Simulation summary

## Mg₄SSeTe₂ (P3m1, no. 156)
DFT-PBEsol results
harmonic average of the effective mass of holes over crystal directions: 0.495 m0
shear modulus (VRH average): 12.94 GPa
VRH-averaged elastic modulus E: 35.20 GPa
elastic tensor component C11: 61.29 GPa
elastic tensor component C12: 34.37 GPa

## La2FeAlO6 (I4/m)
r2SCAN+rVV10 results
remark: not the ground state
harmonic average of the effective mass of holes over crystal directions: 1.539 m0
max. atomic spin moment ms: 4.034 Bohr magnetons

## BiSb₃Se₂Te₄ (R3m, no. 160)
r2SCAN+D3(BJ) results
remark: doubtful: the gap is so narrow that the bands may be inverted
harmonic average of the effective mass of holes over crystal directions: 0.115 m0

## Cs₂Rb₂BeAsP (R3m, no. 160)
DFT-r2SCAN results
harmonic average of the effective mass of holes over crystal directions: 1.507 m0
maximum zone-centre phonon frequency ω_max of the modelled cell: 828.3 cm^-1
ΔH_mix relative to Cs₂Rb₂BeP₂ (R3̄m) and Cs₂Rb₂BeAs₂ (R3̄m): 0.308 meV/atom

## barium tin sulfide Ba₂SnS₄ (P2₁/m, no. 11)
r2SCAN+SOC results
harmonic average of the effective mass of holes over crystal directions: 0.655 m0

## LaTeF (P-6m2)
MN12-L results
harmonic average of the effective mass of holes over crystal directions: 0.428 m0

## CaCdOSe (P63mc)
AM05 results
harmonic average of the effective mass of holes over crystal directions: 0.356 m0

## GaAsSSe₃ (P1, no. 1)
optB88-vdW results
remark: doubtful
harmonic average of the effective mass of holes over crystal directions: 0.330 m0

## KRbMg2Bi2 (P4mm)
DFT (LDA) results
harmonic average of the effective mass of holes over crystal directions: 0.402 m0

## FrLiMgTeSe (C222₁, no. 20)
r2SCAN+SOC results
harmonic average of the effective mass of holes over crystal directions: 1.766 m0

## SrB₂SiO₆ (R3̄, no. 148)
TASK results
remark: doubtful
harmonic average of the effective mass of holes over crystal directions: 2.291 m0

## InAl3P2Sb2 (P-4m2)
LAK results
harmonic average of the effective mass of holes over crystal directions: 0.247 m0

## AgInGa4S4Se4 (P-42m)
DFT-PBEsol results
harmonic average of the effective mass of holes over crystal directions: 0.746 m0
shear modulus (VRH average): 18.58 GPa
VRH-averaged elastic modulus E: 48.19 GPa
elastic tensor component C11: 63.46 GPa
elastic tensor component C12: 45.88 GPa
elastic tensor component C13: 26.10 GPa

## Cd₃BeS₃Te (R3m, no. 160)
DFT-r2SCAN results
remark: doubtful
harmonic average of the effective mass of holes over crystal directions: 0.490 m0

## Al₅N₂PAs₂ (Cm, no. 8)
DFT (LDA) results
harmonic average of the effective mass of holes over crystal directions: 0.421 m0

## In₆P₃SbAs₂ (Cm, no. 8)
TASK results
harmonic average of the effective mass of holes over crystal directions: 0.170 m0